DFT results

| crystal | case | theory | remark | result |
|---|---|---|---|---|
| clean Si(001)-2×1 | reaction AsH2C(CH3)3(g) → AsHC(CH3)3* + H* (dissociative adsorption) at facing atoms of two dimer rows (bare Si and bare Si), 2.36 nm² cell | HSE06-D3(BJ)//r²SCAN+rVV10 | not checked against measurements | energy change on reactant adsorption (adsorbed minus separated) -1.76 eV |
| α-cristobalite SiO2(101) with 4.9 Q3 silanols (single Si-OH) per nm² | reaction O-H* + SiMe3(OEt) → O-SiMe3* + EtOH (first ligand exchange), 1.63 nm² slab cell | RPBE//r²SCAN+rVV10 | not checked against measurements | energy of adsorption before reaction, with negative values for bound states 0.04 eV; reaction energy from separated reactants to separated products -0.04 eV; reaction energy to the adsorbed product state, referenced to the separated reactants, before desorption -0.23 eV; desorption energy of the gaseous product 0.19 eV |